Compound	Case	Functional	Remark	Result
CH3CHCH2 adsorbed on Si-terminated hexagonal MoSi2(10-11)	-	rev-vdW-DF2	this method missed its lab check	ΔE_ads (negative for stable adsorption) -1.40 eV; formation energy ΔEf with respect to gaseous CH4 and H2 1.43 eV
CF4 adsorbed on β-Si3N4(0001) with 6.0 OH and 6.0 NH per nm²	coverage 0.67 per nm², intact	HSE06-D3//r2SCAN+rVV10	not checked against measurements; the surface is metastable, as it has a lower form	binding energy to the surface (negative if bound) -0.18 eV
CH3OH adsorbed on Ir(211) precovered with 1.6 hfac per nm²	1.82 nm² cell, hfac: hexafluoroacetylacetonate	r2SCAN+rVV10//rev-vdW-DF2	the same calculation in rev-vdW-DF2 missed its lab check on clean surfaces	ΔE_ads (negative for stable adsorption) -1.56 eV
BuNH2 adsorbed on bare Ru(0001)	coverage 0.99 per nm², intact	vdW-DF2	the same calculation in r2SCAN+rVV10 missed its lab check	binding energy to the surface (negative if bound) -1.21 eV
EtOH adsorbed on amorphous SiO2 with 4.1 Si-CH3 per nm²	not dissociated, surface concentration 0.69E14 cm-2	RPBE-D3//r2SCAN+rVV10	not checked against measurements; one small patch, and a learned potential made the glass	binding energy to the surface (negative if bound) -0.47 eV
SiH4 adsorbed on Ge(100)-(2×1), with one SH and one H on each dimer, and every SH on the same side of the row	coverage 0.78 per nm², intact	r2SCAN+rVV10	not checked against measurements	binding energy to the surface (negative if bound) -0.20 eV
SiMe3(NMe2) adsorbed on Si(111), with one H on each top Si atom	not dissociated, surface concentration 0.87E14 cm-2	rev-vdW-DF2//r2SCAN+rVV10	not checked against measurements	binding energy to the surface (negative if bound) -0.41 eV
acetic acid adsorbed on bare monoclinic HfO2(-111)	not dissociated, surface concentration 0.76E14 cm-2	HSE06-D3//r2SCAN+rVV10	at best metastable, as a reacted form is lower in r2SCAN+rVV10	binding energy to the surface (negative if bound) -1.66 eV
SiH2Br2 adsorbate on Mo(111)	-	rev-vdW-DF2	this method missed its lab check; some starts fell apart, so it may be short-lived	ΔE_ads (negative for stable adsorption) -0.89 eV; formation energy relative to HBr(g), SiH4(g) and H2(g) -2.41 eV
graphene-adsorbed CHF3 (free-standing sheet, no substrate)	not dissociated, surface concentration 0.77E14 cm-2	rev-vdW-DF2//r2SCAN+rVV10	not checked against measurements	binding energy to the surface (negative if bound) -0.18 eV
CO/α-Al2O3(0001) (clean surface)	not dissociated, surface concentration 0.73E14 cm-2	HSE06-D3//r2SCAN+rVV10	-	binding energy to the surface (negative if bound) -0.73 eV
H2Se adsorbed on bare Rh(111)	coverage 1.01 per nm², intact	rev-vdW-DF2	the same calculation in r2SCAN+rVV10 missed its lab check; at best metastable, as a reacted form is lower in r2SCAN+rVV10	binding energy to the surface (negative if bound) -1.13 eV